hexagonal NbNa2Se3 (#193), u: 2.4, j: 0.28, bands: r2scan, kelvin: 600; r2SCAN+DMFT on the frontier bands at 600 K with U = 2.4 eV and J = 0.28 eV, paramagnetic; paramagnet's gap by DMFT on the frontier bands: 0.0 eV; paramagnet's lasting local moment along one axis by DMFT on the frontier bands: 0.9 μB